DFT results

interstitial hydrogen in low-density amorphous InGaZnO4 (4.75 g/cm³) (168-atom cell, configuration 4) was studied in DFT-HSE06 (remark: a learned potential made the glass; the activation energy is too high, to judge by measurements), where its percolation threshold energy for long-range hopping above the most stable site, charge state +1 equals 1.23 eV.
Within PBEsol ΔSCF on r²SCAN+rVV10 geometries, a C atom (in C4H12N2Si; bonded to 3 H and N; C-N 1.50 Å) of reacted SiH(NMe2)3 (split into C4H12N2Si (on Ga and O), H (on Ga) and C2H6N (on Ga)) on bare β-Ga2O3 (010) surface (0.73 nm⁻² coverage) (remark: its lab check passed, but had no case like this; the surface is metastable, as it has a lower form; other products may be lower) is found to have a C 1s binding energy (referenced to the vacuum level of the adsorbate-free surface, calibrated to one measured line) of 291.76 eV.
Within DFT-r2SCAN, a Ga atom (bonded to 4 O and 1 H; to 4 O without the defect; 1.96 Å from the defect) at interstitial H (charge -1; as H on metal; nearest metals Ga at 1.6 Å, Ga at 2.0 Å, Ga at 2.9 Å, In at 3.0 Å and Zn at 3.3 Å) in amorphous In-Ga-Zn oxide (In:Ga:Zn = 1:3:6) (remark: such values missed their lab check; a learned potential made the glass; usually not the lowest form at this charge) is found to have a ⁷¹Ga NMR quadrupolar coupling parameter C_Q of -15.3 MHz and an electric-field-gradient (EFG) asymmetry η of 0.46.
Within DFT-HSE06, Ti on Al's site in wurtzite AlN (P63mc) (charge 0, spin 1/2, about Cs symmetry, nucleus: N with 3 Al at 1.86 to 1.88 Å and 1 Ti at 2.00 Å, 2.0 Å from the atom with the most spin, mean of 2 alike) is found to have a ¹⁴N principal hyperfine coupling constant (smallest in magnitude) of -0.35 MHz, an intermediate-magnitude principal value of the ¹⁴N hyperfine tensor of -3.23 MHz, a ¹⁴N HFC tensor principal value of greatest magnitude of -3.83 MHz and a core spin-polarisation contribution to the ¹⁴N Fermi contact term of -0.15 MHz.
Within DFT-HSE06, Si substituting for Al, with H added, near the a-Al2O3/a-InGaZnO4 interface (0.9 Å deep in a-Al2O3, measured from interface 1) (remark: one site in one model; shallow levels aren't counted; the passivant doesn't stay bonded at the defect) is found to have a thermodynamically stable charge state for all Fermi levels in the gap of amorphous InGaZnO4 of 2 e.
Within DFT-HSE06, a complex of Sc replacing Mg and Ti replacing Mg (ScMg–TiMg) in B1 magnesia (charge 0, spin 3/2, about C2v symmetry, nucleus: O with 5 Mg at 2.03 to 2.11 Å and 1 Ti at 2.21 Å, 2.21 Å from the atom with the most spin, mean of 2 alike) is found to have a ¹⁷O principal hyperfine coupling constant (smallest in magnitude) of -0.70 MHz, an oxygen-17 hyperfine interaction tensor eigenvalue with the middle absolute value of -0.80 MHz, a ¹⁷O principal hyperfine coupling constant (largest in magnitude) of 2.76 MHz and a core correction A1c to the ¹⁷O Fermi-contact hyperfine coupling of 0.97 MHz.
An In atom (bonded to 6 O; 3.44 Å from the defect) at interstitial H (charge +1; as a hydroxyl; nearest metals Ga at 2.4 Å, Ga at 2.6 Å, Ga at 2.9 Å, Ga at 2.9 Å and In at 3.1 Å) in amorphous In-Ga oxide (In:Ga = 1:5) was studied in DFT-r2SCAN (remark: such values missed their lab check, which had only other elements; a learned potential made the glass; includes a lasting rearrangement of the glass), where its C_Q (e²qQ/h) of ¹¹⁵In equals -153 MHz and its electric-field-gradient (EFG) asymmetry η equals 0.70.
Within BEEF-vdW on rescaled rev-vdW-DF2 geometries, B migration toward the Al/Co-terminated (110) face of CoAl from just beneath it (1.5 boron atoms per square nanometer, reaching the best surface site from the best buried site no deeper than 2.15 Å) (remark: not checked against measurements; run without spin, though it may be magnetic; a host atom moved far off its site) is found to have a zero-point-exclusive overall barrier height of 1.03 eV.
The ligand transfer Cl* + H(Me2amd) → Me2amd* + HCl (Me2amd = N,N'-dimethylacetamidinate), which hands Me2amd to the added Co atom (originally bonded to 4 Cl) on CoCl2(10-14) with an extra CoCl2 formula unit (surface area of 1.49 nm² per cell) was studied in transition-state theory on rev-vdW-DF2//r²SCAN+rVV10 (remark: r2SCAN+rVV10 missed its lab check on barriers), where its log10(k/s⁻¹) from the adsorbed state at 150 °C equals -2.7, its log10(k/s⁻¹) from the adsorbed state at 250 °C equals 0.6 and its log10(k/s⁻¹) from the adsorbed state at 350 °C equals 2.8.
Within harmonic transition-state theory on RPBE//rev-vdW-DF2, the reaction SiH4* + Cl* → SiH3* + HCl* on Si-terminated NbSi2(10-12) precovered with 9.1 Cl per nm² (1.53 nm² cell) (remark: the surface itself rearranges; an adsorbed state may be short-lived; the layer rearranges into a higher form than its reference, and a lower one may exist; the layer has a lower arrangement that the search missed; the barrier may be too high, as the path starts above the reactants' lowest state; the search may have missed a lower arrangement of the layer; may include a further rebuilding of the surface) is found to have a log10 of the forward rate constant in s⁻¹ at 200 °C, per site at unit coverages of -27.9, a log10 of the forward rate constant in s⁻¹ at 300 °C, per site at unit coverages of -21.2 and a log10 of the forward rate constant in s⁻¹ at 400 °C, per site at unit coverages of -16.4.
An O atom (bonded to 4 Zn; 3.72 Å from the defect) at an O vacancy (charge +2; the missing O was bonded to 4 Zn; nearest metals Zn at 2.1 Å, Zn at 2.4 Å, Zn at 2.5 Å, Zn at 2.5 Å and Zn at 3.0 Å) in amorphous Ga-Zn oxide (Ga:Zn = 1:5) was studied in DFT-r2SCAN (remark: not checked against measurements; a learned potential made the glass; without the cell's charged background, about 0.2 eV higher per unit of positive charge; with the core hole its sign may differ), where its O 1s binding energy shift without final-state effects, relative to the O average in the defect-free film equals 0.14 eV and its initial-state chemical shift of the O 1s XPS binding energy from the same atom's defect-free value equals 0.03 eV.
A complex of Nb replacing Mo and O replacing S (NbMo–OS) in 2H-molybdenum(IV) sulfide (2H polytype, at the measured lattice, charge -1, atom: Mo with 1 O at 2.07 Å and 5 S at 2.39 to 2.41 Å, 2.1 Å from the defect) was studied in HSE06 ΔSCF on r²SCAN geometries (remark: such values missed their lab check, which had only other elements), where its ΔBE(Mo 3d) vs. defect-free bulk equals -0.27 eV.
Ru replacing Ga (RuGa) in wurtzite gallium(III) nitride (charge -1, spin 2, about Cs symmetry, nucleus: Ga with 4 N at 1.90 to 1.96 Å, 3.24 Å from the atom with the most spin, mean of 2 alike) was studied in r²SCAN on HSE06 geometries (remark: the ground state is unsure; the isotropic part lacks core polarization; in a test radical the isotropic part was over 25% off the all-electron value), where its A_iso(⁶⁹Ga) equals 3.38 MHz and its axial hyperfine coupling constant b of ⁶⁹Ga (with A∥ = a + 2b) equals -0.57 MHz.
Within PBEsol ΔSCF on r²SCAN+rVV10 geometries, a Cl atom (bonded to Al, and to Ti of the surface; one of 2 alike) of intact adsorbed AlMeCl2 on TiN(100) (clean surface) (0.86 nm⁻² coverage) (remark: not checked against measurements) is found to have a core-level Cl 2p3/2 binding-energy shift (relative to Cl bonded to Al in gaseous AlMeCl2, after adding the adsorbate-free surface's work function) of -3.02 eV.
Within rev-vdW-DF2, an ordered monolayer of the carboxylic acid C13H10O2 (R-COOH → RCOO* + ½ H2, R = biphenyl-4-yl) on bare (110)-oriented RuAl surface (surface density 3.99 molecules per nm², 2 in each cell) (remark: this kind of calculation missed its lab check; r2SCAN+rVV10's magnetism here may be an artefact) is found to have a d_SAM (top uncoated-surface atom to top adsorbate atom, excl. H) of 11.1 Å.
Within DFT-PBEsol, the band of the C-H stretch of CH3 bonded to C (the lower in wavenumber of 2 such; one mode per cell) at the reacting site before the step Et* + H* → C2H6 (earlier: C2H6 dissociates at a bond to H) on clean Mo(110) surface (in-plane cell area of 1.1 nm²) (remark: such values missed their lab check in r2SCAN+rVV10) is found to have a harmonic wavenumber of 2148 cm⁻¹.
Within DD-RSH-CAM, Ag replacing Ge (AgGe) in hexagonal germanium oxide is found to have a nearest-neighbour Ag–O distance, charge state +4 of 2.08 Å, an Ag off-site displacement, q = +4 of 1.98 Å, a nearest-neighbour Ag–O distance, charge state +3 of 2.19 Å, an Ag off-site displacement, q = +3 of 1.89 Å, a nearest-neighbour Ag–O distance, charge state +2 of 1.96 Å and an Ag off-site displacement, q = +2 of 1.73 Å.
Within DFT-r2SCAN, a Ga atom (with a share of the trapped electrons; neighbours O at 1.91, 2.01, 2.09 and 2.29 Å; nearest metal Ga at 2.92 Å; 1.55 Å from the defect) at an O vacancy (charge 0; the missing O was bonded to 2 In and 2 Ga; nearest metals Ga at 1.6 Å, In at 2.1 Å, Ga at 2.2 Å, In at 2.4 Å and Ga at 3.4 Å) in a-In-Ga-O (cation ratio In:Ga = 2:1) (remark: not checked against measurements; a learned potential made the glass; the structure isn't a minimum in HSE06; with the core hole its sign may differ) is found to have a Ga 1s binding energy shift without final-state effects, relative to the Ga average in the defect-free film of 0.22 eV and an initial-state chemical shift of the Ga 1s XPS binding energy from the same atom's defect-free value of 0.23 eV.
the reaction Al(C2H5)3* → Al(C2H5)2* + C2H5* on Al-terminated γ-TiAl(110) precovered with 8.8 CH3 per nm² (in-plane cell area 1.37 nm²) was studied in harmonic transition-state theory on r²SCAN+rVV10//rev-vdW-DF2 (remark: the same calculation in rev-vdW-DF2 missed its lab check on clean surfaces' barriers; the layer has a lower arrangement that the search missed; the surface itself rearranges; the search may have missed a lower arrangement of the layer; may include a further rebuilding of the surface; the layer is metastable; the slab's lower magnetic state isn't used; may be too fast, as any rise to the separated fragments isn't counted), where its log10 of the reactive sticking coefficient at 300 °C, neglecting site blocking by the layer equals -11.0.
Within transition-state theory on RPBE with PBEsol's prefactor, a single Ti adatom at a B step (with a triangular microfacet) of Rh(111) (remark: the same calculation in r2SCAN+rVV10 missed its lab check on barriers; only a scale, as the barrier is under 3 kT) is found to have a Γ_edge per path for hops along the step foot at 250 °C of 8.6e+10 s⁻¹ and a Γ_edge per path for hops along the step foot at 400 °C of 1.6e+11 s⁻¹.
Within DFT-r2SCAN, F on O's site in amorphous In-Ga-Zn oxide (In:Ga:Zn = 1:4:1) (at an O site originally bonded to Ga at 1.80 Å, Ga at 1.81 Å, Ga at 2.03 Å) (remark: a learned potential made the glass; not checked against measurements; one site in one model) is found to have a Fermi level, counted upwards from the conduction band minimum, at which the ion takes two electrons and parts into a neutral O vacancy and a distant ion (charge +1) of 0.08 eV.
Within HISS, nitrogen substituting for oxygen in amorphous indium gallium zinc oxide (In:Ga:Zn = 1:1:4) (O site with Ga–O = 1.83 Å, Zn–O = 1.98 Å and In–O = 2.05 Å before defect formation) (remark: a learned potential made the glass; not checked against measurements, and a related check on crystals missed; one site in one model; includes a lasting rearrangement of the glass) is found to have a trap depth Ec − Et (1+/1-) of 0.66 eV.
Within DD-PBE0 on HSE06 geometries, a complex of Ge replacing Si and Hf replacing Si (GeSi–HfSi) in low quartz (silicon dioxide) (charge -1, spin 1/2, about C1 symmetry, nucleus: Si with 4 O at 1.59 to 1.63 Å, 3.08 Å from the atom with the most spin) (remark: a lower, rearranged state exists) is found to have a spin-up minus spin-down electron count in the atom's Voronoi cell of 0.004 electrons.
Sr on Zr's site in monoclinic ZrO2 (P21/c) (charge -1, spin 1/2, about C1 symmetry, nucleus: O with 2 Zr at 2.04 to 2.11 Å, 1 O at 2.09 Å and 1 Sr at 2.38 Å, with the most spin) was studied in DD-PBE0 on HSE06 geometries (remark: this charge is never the stable one), where its isotropic hyperfine parameter a for ¹⁷O equals -50.2 MHz, its anisotropic part b of the ¹⁷O hyperfine interaction (A∥ = a_iso + 2b) equals -88.8 MHz, its ¹⁷O quadrupolar coupling constant CQ equals -8.96 MHz and its spin-up minus spin-down electron count in the atom's Voronoi cell equals 0.549 electrons.
A Ga atom (bonded to 4 O at 1.83 to 1.91 Å) in a-In-Ga-O (cation ratio In:Ga = 1:2) (pristine structure from quench run 8) was studied in LAK on r²SCAN geometries (remark: such values missed their lab check; a learned potential made the glass), where its ⁷¹Ga NMR quadrupolar coupling parameter C_Q equals 16.0 MHz.
Within spin-polarized r²SCAN+rVV10 on geometries relaxed without spin, a tetragonal-phase (P4mm) PbTiO3 (001) capacitor with a SrO-ended SrRuO3(001) lower electrode and a Pt(001) upper electrode, shorted (17 cation planes, TiO2-terminated, cubic perovskite SrRuO3 and fcc Pt electrodes strained to the film, abrupt single-domain model, P down, away from the top interface) (remark: the same calculation in HSE06 missed its lab check; carriers spilled into the film in r2SCAN+rVV10, so barriers and fields reflect a pinned band edge, not the interface) is found to have an electron Schottky barrier height with polarization pointing away from the interface of 0.69 eV, an n-type Schottky barrier with polarisation pointing towards the interface of -0.38 eV, a Φp (P pointing away from the interface) of 1.30 eV and a Φp (P pointing toward the interface) of 2.37 eV.
The band of the bend of NH bonded to two Si (mixed with the antisymmetric Si-N stretch of NH bonded to two Si; the higher in wavenumber of 2 such; one mode per cell) at the reacting site before the step N-H* + Hf(NMe2)4 → N-Hf(NMe2)3* + HNMe2 on NH2/NH-terminated amorphous Si3N4 (4.3 NH2/nm², 4.3 NH/nm²) (in-plane cell area of 1.2 nm²) was studied in rev-vdW-DF2 (remark: such values missed their lab check in r2SCAN+rVV10; one small patch, and a learned potential made the glass), where its harmonic wavenumber equals 1089 cm⁻¹.
An O atom (bonded to 2 In and 1 Ga; 3.19 Å from the defect) at an O vacancy holding one H (charge +1; as H on metal; the missing O was bonded to 1 In, 1 Ga and 1 Zn; nearest metals Ga at 1.9 Å, Zn at 2.2 Å, Zn at 2.7 Å, In at 3.0 Å and Ga at 3.7 Å) in In-Ga-Zn oxide (amorphous, 2:1:2 metal atomic ratio) was studied in DFT-r2SCAN (remark: such values missed their lab check; a learned potential made the glass), where its NQCC C_Q for ¹⁷O equals 5.76 MHz and its electric-field-gradient (EFG) asymmetry η equals 0.33.
Interstitial B in HfC (Fm-3m) (most stable site, B next to 3 C and 1 Hf, B taken from α-rhombohedral B) was studied in r²SCAN+rVV10 on rescaled r²SCAN geometries (remark: not checked against measurements), where its dissolution energy neglecting zero-point vibrations equals 2.97 eV.
a short-circuited Mo(110)/wurtzite Al0.67Sc0.33N(0001)/Mo(110) capacitor (8 cation planes thick, ordered alloy with zigzag chains of the rarer cation, bcc Mo strained to fit the film, single domain, with Mg in place of all the outermost cations at its top interface, polarized toward the top interface) was studied in LDA on r²SCAN+rVV10 geometries (remark: not checked against measurements; an interface reacted), where its out-of-plane electric field in the film (negative when opposite to the polarization) equals 0.8 MV/cm.
Within ωB97M-V/SMD//B3LYP-D4, aqueous Si-Br bond hydrolysis in the halogen-etched Si model cluster Si(SiH3)3-Br (without additional explicit water molecules, etchant 1 mol L⁻¹, direct path (no adduct)) (remark: this method missed its lab check; rough, as its top isn't a saddle) is found to have a gas-phase electronic contribution to the activation free energy at 25 °C of 274.5 kJ/mol, a solvation contribution to the Gibbs free energy of activation (implicit solvent, 25 °C) of -204.3 kJ/mol, a ΔZPVE term in ΔG‡ (25 °C) of 10.2 kJ/mol, a ΔH_therm contribution to ΔG‡(25 °C) of -1.9 kJ/mol and a -TΔS term in the Gibbs free energy barrier at 25 °C of 24.9 kJ/mol.
Within HSE06 on r²SCAN geometries, a Zn atom (bonded to 5 O; 3.78 Å from the defect) at an O vacancy (charge 0; the missing O was bonded to 2 In, 1 Ga and 1 Zn; nearest metals Ga at 2.2 Å, Zn at 2.2 Å, In at 2.3 Å, In at 2.6 Å and In at 3.0 Å) in In-Ga-Zn oxide (amorphous, 2:1:1 metal atomic ratio) (remark: such values missed their lab check; a learned potential made the glass; includes a lasting rearrangement of the glass; the sign means little, as η is near 1) is found to have a QCC C_Q for Zn-67 of -26.8 MHz.